Calculated properties

- TiMnO4 (P2/c), neutral Mn vacancy, 24-atom cell: PBEsol+SOC (remark: not the ground state) net spin moment of the cell 4.997 μB, largest spin moment on one atom 2.438 μB, largest orbital moment on one atom, in size 0.026 μB
- Cs2SbSnH (P-1), Ti_Sb center, 1 in 6: GGA-PBEsol (remark: doubtful) net spin moment of the cell 3 μB, largest spin moment on one atom 1.927 μB
- Mn2Cl2BrI (Cm), Ag substituting for Mn (next to 3 Br and 3 Cl), 1 in 8: DFT-LDA (remark: doubtful: the moment doesn't fit the electron count, so bands are partly filled on this k-mesh) net spin moment of the cell 4.72 μB, largest spin moment on one atom 4.258 μB
- CrPtPd6 (P4/mmm), Au_Pt center, 1 in 4: rev-vdW-DF2 (remark: doubtful) net spin moment of the cell 8.69 μB
- HfO2 (Pca21), Ca substituting for Hf, 1 in 8: r²SCAN net spin moment of the cell 2 μB, largest spin moment on one atom 0.488 μB
- BiSeO (I4/mmm), P_Se center, 1 in 10: MS0 net spin moment of the cell 1 μB, largest spin moment on one atom 0.158 μB
- FrCu3S2 (P-3m1), Cu_i^{0} center, 36-atom cell: GGA-PBEsol (remark: doubtful) net spin moment of the cell 0.333 μB, largest spin moment on one atom 0.042 μB
- CaO, Ag_Ca center, 1 in 27: r2SCAN+D4 net spin moment of the cell 1 μB, largest spin moment on one atom 0.334 μB
- Sr3SiO5 (P4/ncc), Ga_Si center, 1 in 4: GGA-PBEsol net spin moment of the cell 1 μB, largest spin moment on one atom 0.209 μB
- Hf5ZrVN7 (R3m), C_N center (site 5 of 7), 4.76% C: HSE (remark: doubtful) net spin moment of the cell 6.801 μB
- Mo3S5Te, I_S center (site 3 of 5) in a sheet, 1 in 15: GGA-PBEsol net spin moment of the cell 1 μB, largest spin moment on one atom 0.238 μB
- SnNb2O6 (C2/c), Zr_Nb center, 25% Zr: GGA-PBEsol (remark: doubtful: the moment doesn't fit the electron count, so bands are partly filled on this k-mesh) net spin moment of the cell 0.875 μB, largest spin moment on one atom 0.125 μB